DFT results

HSE06+D3(BJ) predicts that triclinic vanadium molybdenum selenide (V2MoSe6) [P-1, No. 2] (P-1 ordering) (remark: doubtful: it includes the strain energy of another functional's geometry) has a total energy with respect to the C2/m-ordered phase of 30.59 meV/atom.